Task: estimate the PBE0-D3(BJ)/SMD//B3LYP-D4 result for Ge–N bond cleavage in Ge(OH)$_{3}$-NH$_{2}$ (a cluster model of an oxidized germanium nitride surface) by H$_{3}$PO$_{4}$ in aqueous solution (3 further explicit waters, etchant at 1 mol/L, associative path) (remark: this method missed its lab check).
Answer: activation free energy at 25 °C (largest rise from the reactants or any earlier minimum) 41.8 kJ mol⁻¹ and log10(k$_{Eyring}$/s⁻¹) per bond at 25 °C with 1 mol/L etchant 5.5